Simulation summary

compound	symmetry	case	method	e-ph resistivity at 300 K (I ∥ ab) [μΩ·cm]	phonon-induced electrical resistivity in the c direction at 300 K [μΩ·cm]	electron-phonon coupling strength λ	electronic mean free path at T = 300 K [nm]
Mg-Cu-Ag compound Mg3CuAg2	No. 123	on the lattice of Mg3AuAg2	DFT (PBEsol)	4.793	5.268	0.288	19.86
ruthenium cobalt nickel silicide (RuCo2NiSi8)	No. 123	+3% biaxial strain in the (001) plane	DFT (PBEsol)	36.95	44.37	0.950	3.632
Hf2GaN	R3m	at 10 GPa	DFT (PBEsol)	16.36	29.92	0.316	8.375
La-Cu-Al compound LaCuAl3	No. 107	-	DFT (PBEsol)	11.67	17.70	0.205	16.76